DFT-LDA run on SrAg₂Se₂ (I4/mmm) finished: median ħω of optical transitions = 3.313 eV